DFT results

Formula  Functional  Bulk modulus [GPa]  observed
InAs  PET-OMAD-S (machine-learned potential)  54  bulk modulus 58 GPa (cubic)